Computed values

We ran BEEF-vdW on TaNb2Ti2N5 in P3m1 and found that its average DOS within approximately ±0.2 eV of the Fermi level is 0.537 states/eV per atom.

We ran DFT (PBEsol) on SnSi7 in P3m1 (+3.6% biaxial strain in the (0001) plane, other dimensions held) and found that its average DOS within approximately ±0.2 eV of the Fermi level is 0.087 states/eV per atom, its strain energy per atom is 32.63 meV per atom and its mean biaxial stress (tension positive) is 6.250 GPa.

When RbLiI2 in Immm is calculated with vdW-DF, the conduction-band effective mass is 0.33 m_0.

When Ti2Mn2Al3Ga in I4mm is calculated with r2SCAN meta-GGA (remark: doubtful), the ΔE_mix vs. P4/mmm TiMnAl2 and P4/mmm TiMnGa2 is -1.362 meV per atom.

When ScInW2N6 in Pm ((100)-plane biaxial strain: -3%) is calculated with HSEsol, the minimum optical phonon frequency ω_min at the Γ point (imaginary modes negative) is 59.18 cm⁻¹.

When HgZn4Te5 in I-4m2 (at 6 GPa) is calculated with SevenNet-0 (machine-learned potential), the cell volume per atom is 28 Å³ per atom.

We ran SevenNet-0 (machine-learned potential) on Ba3CuN2O in P4/mmm and found that its cell volume per atom is 22 Å³ per atom.

We ran DFT (PBEsol) on Pb4SnSe2Te3 in R3m (remark: doubtful: the gap is so narrow that the bands may be inverted) and found that its hole effective mass (harmonic mean over directions) is 0.109 m_0.

When B8 AlP (under an applied pressure of 4 GPa) is calculated with DFT (PBEsol), the cell volume per atom is 15 Å³ per atom.

We ran SOGGA on ScTaMo4 in F-43m and found that its cell volume per atom is 17 Å³ per atom.

We ran evGW0@r2SCAN on GaPbIO6 in P312 ((0001)-plane biaxial strain: +1%) and found that its computed band gap Eg is 4.2 eV.

We ran optB86b-vdW on CaRu2GeAs in I4mm and found that its cell volume per atom is 18 Å³ per atom.

We ran DFT (PBEsol) on SrNbNO2 in I4cm (uniaxially strained by -0.5% along [110]) and found that its strain energy per atom is 0.262 meV per atom and its applied uniaxial stress (σ > 0 for tension) is -1.306 GPa.

We ran mBEEF on PbSi2CGe2 in P3m1 (+2% biaxial strain in the (11-20) plane) and found that its average DOS within approximately ±0.2 eV of the Fermi level is 0.043 states/eV per atom, its strain energy per atom is 8.387 meV per atom and its mean biaxial stress (tension positive) is 3.525 GPa.

When CdBe4Te5 in I-4m2 is calculated with DFT (PBEsol), the hole effective mass (harmonic mean over directions) is 0.313 m_0, the modulus of rigidity (Hill average) is 31.53 GPa, the Young's modulus (Voigt–Reuss–Hill average) is 79.60 GPa, the C11 is 102.9 GPa and the C12 is 21.32 GPa.

When Ti3NbMoSi3 in P4mm is calculated with SevenNet-l3i5 (machine-learned potential) (remark: without LO-TO splitting), the highest phonon wavenumber at q = 0 (without LO–TO splitting) is 361 cm⁻¹.